Simulation summary

Q: What does PBE give for LaNiAs [P63/mmc]?
A: The magnetic moment is 0.0 μB per atom.

Task: estimate the PBE result for sodium indate (NaInO2) [I-42d, no. 122].
Answer: magnetic moment 0.0 μB per atom